Simulation summary

HISS predicts that an N vacancy with added O near the interface of SiO2 on Si3N4 (0.7 Å into the amorphous Si3N4 from interface 1) (remark: one site in one model; not checked against measurements) has an Eb(O) at constant q = 0 (vs. free O atom, Eb > 0 means bound) of 8.14 eV, an Eb(O) at constant q = -1 (vs. free O atom, Eb > 0 means bound) of 7.74 eV and an energy released on binding a free O atom, with the Fermi level at the conduction-band minimum of amorphous Si3N4 of 7.74 eV.
DFT-LDA predicts that the polar Pca2₁ phase of ZrO2 with 6.25 cat.% Mg and 6.25 cat.% Mo (zero external stress, one Zr28Mg2Mo2O64 SQS supercell, one domain, index 1 for the long axis and 3 for the polar axis, pointing along P relative to fluorite) (remark: not checked against measurements) has an e33 of -1.90 C/m2, an e31 of -1.71 C/m2, an e32 of -1.80 C/m2, an e15 of -0.24 C/m2 and an e24 of 0.84 C/m2.
LAK with a full core hole on r2SCAN geometries gives an O atom (neighbours Ga at 1.97 Å (which has 5 O), In at 2.13 Å (7 O), In at 2.17 Å (5 O), Zn at 2.40 Å (5 O)) in In-Ga-Zn oxide (amorphous, 2:1:2 metal atomic ratio) (sample 5, generated by quenching, no defect introduced, smeared by 1 eV, energy axis anchored to the peak position measured for ZnO) (remark: such values missed their lab check; a learned potential made the glass) an O K-edge onset energy (σ = 0.25 Mb) of 531.48 eV, a normalized first moment of the O K-edge XAS spectrum over 528–548 eV of 538.42 eV, an energy of the 1st of 2 peaks in the oxygen K-edge X-ray absorption spectrum of 533.0 eV and an O K-edge NEXAFS peak energy (2nd peak out of 2) of 539.5 eV.
r2SCAN on r2SCAN+rVV10 geometries gives a C atom (in CHMnO2; bonded to H and 2 O) of the adsorbed product of the step O-Mn(EtCp)* + HCOOH → O-Mn(O2CH)* + EtCpH (earlier: Mn(EtCp)2 binds at O-H and loses EtCp as EtCpH) on α-cristobalite SiO2(101) surface with 4.9 single silanol groups per nm² (surface coverage 0.61 nm⁻²) (remark: the product may have lower forms) a Bader effective charge of carbon in the ground state of 1.67 e.